GGA-PBE predicts that KFeSSe (space group Cc, #9) (biaxial ε∥ = +2.4%, (001) plane) (remark: not the ground state) has a maximum first-shell Se–neighbour separation r_max of 2.345 Å and an εzz (z normal to the (001) plane) of -0.860 %.